SevenNet-0 (machine-learned potential) run on TiMoSn(1 1 0) slab in No. 139, 6.7 Å film finished: surface energy = 1.4 J/m2
DFT-HSE06 run on CoNiAs(0 1 0) slab in No. 62, 7.0 Å film finished: density of states within about 0.2 eV of the Fermi level = 0.306 states/eV per atom
rev-vdW-DF2 run on Nb5Se2 in No. 139, tantalum incorporated on the niobium sublattice (8-fold site), 1 in 25 finished: density of states within about 0.4 eV of the Fermi level = 0.731 states/eV per atom
r2SCAN+SOC run on ZrTiPd14 in No. 123, neutral palladium-site vacancy (site 3 of 5), 32-atom cell, from the pure elements (remark: doubtful: it includes the strain energy of another functional's geometry) finished: defect formation energy = 1.7 eV
DFT-PBEsol run on aluminum arsenide(1 1 0) slab, 6.0 Å film finished: ionization energy = 5.4 eV; vs experiment: AlAs (F-43m): ionisation energy = 6 eV
DFT-r2SCAN run on MgZn5S3Te3 in No. 156 finished: lattice constant a = 4.093 Å, lattice constant c = 20.34 Å
DFT-PBEsol run on In4Ga2As3Sb3 in Pm, neutral Ga-on-As antisite (site 2 of 3), 24-atom cell finished: density of states within about 0.4 eV of the Fermi level = 0.199 states/eV per atom
r2SCAN+rVV10 run on Li2OsCl6 in No. 148, 2D slab, 1 layer finished: spin polarisation near the Fermi level = -100 %, largest spin moment on one atom = 1.323 μB
r2SCAN+rVV10 run on VMo(1 1 0) slab in No. 221, 10.7 Å film finished: work function = 4.7 eV
DFT-PBEsol run on RuAgO3 in No. 47, neutral silver-site vacancy, 30-atom cell, from the pure elements finished: defect formation energy = 0.2 eV
SOGGA run on Ni2In3 in No. 164, cadmium incorporated on the nickel sublattice, 1 in 12 finished: density of states within about 0.4 eV of the Fermi level = 0.315 states/eV per atom
DFT-r2SCAN run on NbNi4P2 in P42/mnm, (001) surface, 7.0 Å film finished: density of states within about 0.2 eV of the Fermi level = 0.731 states/eV per atom
GW (G0W0@r2SCAN) run on InAl2Ga2Sb5 in No. 44 finished: median energy of the optical transitions = 4.116 eV
DFT-r2SCAN run on Mg2Y3In in No. 164, cadmium incorporated on the indium sublattice, 16.7% Cd finished: lattice constant a = 5.347 Å, lattice constant c = 6.559 Å, mean distance from the doped site to its 8 nearest neighbours = 3.258 Å, change in volume per atom = 0.051 %
DFT-r2SCAN run on BaPdIn in No. 198 finished: calculated band gap = 0.0 eV
DFT-r2SCAN run on YNiAu(0 0 1) slab in No. 14, 10.3 Å film finished: density of states within about 0.2 eV of the Fermi level = 0.633 states/eV per atom